First-principles data

crystal; system; functional; remark; result
perovskite BaZrO3 with 1 Al substituting for Zr and 1 H interstitial per 8 formula units; lowest in energy of the configurations tested, no applied stress, space group Pm, referred to pseudocubic axes a ≤ b ≤ c; r2SCAN+rVV10; "not checked against measurements; functionals disagree on whether it's polar; its symmetry isn't settled; includes local shifts around the defects"; "mean polar displacement of Zr along a 0.008 Å; mean polar displacement of Zr along b 0.000 Å; mean polar displacement of Zr along c 0.036 Å; ionic polarization from formal charges 1.8 μC/cm²"
gallium nitride; Li(Ga)–S(N) center, charge 0, spin 1/2, about Cs symmetry, nucleus: N with 3 Ga at 1.94 to 1.97 Å and 1 Li at 2.23 Å, with the most spin; DD-PBE0 on HSE06 geometries; -; "isotropic ¹⁴N hyperfine coupling a 25.2 MHz; axial ¹⁴N hyperfine coupling b (A∥ = a + 2b) 35.2 MHz; quadrupole coupling eQVzz/h of ¹⁴N 4.07 MHz; net spin on the atom (in its Voronoi cell) 0.748 electrons"